DFT results

the reaction cyclo[C(CH2CH3)CH2CH2CH2CHCH]* → cyclo[C(CH2CH3)CH2CH2CHCHCH]* + H* on Mo(110)
functional: harmonic transition-state theory on RPBE//rev-vdW-DF2
log10(kf/s⁻¹) at 200 °C: 11.4
log10(kf/s⁻¹) at 300 °C: 11.8
log10(kf/s⁻¹) at 400 °C: 12.1
log10 of the backward rate constant in site⁻¹ s⁻¹ at 300 °C and unit coverages: 6.3

surface reaction Rh(CH2CHCH2)(CO)2_ads → Rh(CH2CHCH)(CO)2_ads + H_ads on single-crystal Rh(211)
functional: harmonic transition-state theory on RPBE//rev-vdW-DF2
log10(kf/s⁻¹) at 200 °C: 9.0
log10(kf/s⁻¹) at 300 °C: 9.7
log10(kf/s⁻¹) at 400 °C: 10.2
log10 of the backward rate constant in site⁻¹ s⁻¹ at 300 °C and unit coverages: 8.6
base-10 logarithm of the reactive sticking coefficient at 300 °C: 0.0